{"formula": "Ge1 La1 Li1(10-11) slab", "sg": "P6₃mc", "xc": "DFT-r2SCAN", "E_surf [J/m^2]": 0.89}
{"formula": "As2 K2 Ti1(130) slab", "sg": "Ibam", "xc": "DFT-r2SCAN", "E_surf [J/m^2]": 0.27}
{"formula": "Nb4Mo2AlBi", "sg": "Pmmm", "case": "(111) surface", "xc": "DFT-r2SCAN", "E_surf [J/m^2]": 2.11}
{"formula": "Ir4 Pa1 Sb4 Sc3(221) slab", "sg": "P-43m", "xc": "DFT-r2SCAN", "E_surf [J/m^2]": 1.35}
{"formula": "Fe2 S8 Si1 Zn3(30-1) slab", "sg": "P2₁", "xc": "DFT-r2SCAN", "E_surf [J/m^2]": 0.49}
{"formula": "chalcopyrite ZnGeP₂(213) slab", "sg": "I-42d", "xc": "DFT-r2SCAN", "E_surf [J/m^2]": 1.00}
{"formula": "Ta3W", "sg": "P4/mmm", "case": "(106) surface", "xc": "DFT-r2SCAN", "E_surf [J/m^2]": 2.81}
{"formula": "Mn4Rh2AlGe", "sg": "I4mm", "case": "(100) surface", "xc": "DFT-r2SCAN", "E_surf [J/m^2]": 1.44}
{"formula": "Mn1 Nb2(110) slab", "sg": "P4₂/mnm", "xc": "DFT-r2SCAN", "E_surf [J/m^2]": 2.45}
{"formula": "CaF2-type PtAl₂(110) slab", "xc": "DFT-r2SCAN", "E_surf [J/m^2]": 1.50}
{"formula": "Al1 C3 N1 Si3(0001) slab", "sg": "P3m1", "xc": "DFT-r2SCAN", "remark": "may be polar", "E_surf [J/m^2]": 3.77}
{"formula": "Fe8 Si1(11-26) slab", "sg": "R-3", "xc": "DFT-r2SCAN", "E_surf [J/m^2]": 2.58}
{"formula": "Au2 Co1 Pb8 Pd6 Zr8(110) slab", "sg": "P-42m", "xc": "DFT-PBEsol", "E_surf [J/m^2]": 1.40}
{"formula": "Co16 Si8 Ti7 W1(111) slab", "sg": "Fm-3m", "xc": "DFT-r2SCAN", "E_surf [J/m^2]": 2.70}
{"formula": "Bi4 Ca1 Fr4 Ra1 Sr2(210) slab", "sg": "Pmn2₁", "xc": "r2SCAN+rVV10", "E_surf [J/m^2]": 0.40}
{"formula": "Mg7Ga4", "sg": "P-6m2", "case": "(0001) surface", "xc": "DFT-r2SCAN", "E_surf [J/m^2]": 0.77}
{"formula": "MgOs2O6", "sg": "R3", "case": "(01-15) surface", "xc": "DFT-r2SCAN", "E_surf [J/m^2]": 1.29}
{"formula": "WC-type MoC(21-30) slab", "xc": "DFT-r2SCAN", "E_surf [J/m^2]": 3.64}
{"formula": "Ag1 Cs1 I2(10-1) slab", "sg": "C2/c", "xc": "DFT-r2SCAN", "remark": "perhaps lowered by a distortion", "E_surf [J/m^2]": 0.13}
{"formula": "B18 K5 Rb1 Si6(0001) slab", "sg": "P3m1", "xc": "DFT-r2SCAN", "remark": "may be polar", "E_surf [J/m^2]": 0.70}
{"formula": "Ni12Ga7GeAs4", "sg": "P1", "case": "(011) surface, no spin", "xc": "DFT-r2SCAN", "E_surf [J/m^2]": 1.46}
{"formula": "Mo2S7", "sg": "P3", "case": "(0001) surface", "xc": "r2SCAN+rVV10", "E_surf [J/m^2]": 0.14}
{"formula": "Ta3B", "sg": "R-3c", "case": "(10-14) surface", "xc": "DFT-r2SCAN", "E_surf [J/m^2]": 2.73}
{"formula": "PdTiF6", "sg": "Fm-3m", "case": "(111) surface", "xc": "DFT-r2SCAN", "E_surf [J/m^2]": 0.42}
{"formula": "Fe2 Mg2 O9 Tc2(10-12) slab", "sg": "P-3c1", "xc": "DFT-r2SCAN", "E_surf [J/m^2]": 1.44}
{"formula": "MoMn5C3", "sg": "Cm", "case": "(13-1) surface", "xc": "DFT-r2SCAN", "E_surf [J/m^2]": 1.89}
{"formula": "Ag2 Ba1 Bi2 Sr1(110) slab", "sg": "Pnnm", "xc": "r2SCAN+rVV10", "E_surf [J/m^2]": 0.73}
{"formula": "C1 Mn2(110) slab", "sg": "Pbcn", "xc": "DFT-r2SCAN", "E_surf [J/m^2]": 1.97}
{"formula": "MnGaAl2As4", "sg": "I-42m", "case": "(112) surface", "xc": "DFT-r2SCAN", "E_surf [J/m^2]": 0.83}
{"formula": "H3 Ta4(110) slab", "sg": "I-43d", "xc": "DFT-r2SCAN", "E_surf [J/m^2]": 2.09}
{"formula": "Mg2 N1 Nb1 O5 Ti1(111) slab", "sg": "Pbca", "xc": "DFT-r2SCAN", "E_surf [J/m^2]": 1.00}
{"formula": "As1 O5 Sb1(110) slab", "sg": "C2/c", "xc": "DFT-r2SCAN", "E_surf [J/m^2]": 0.90}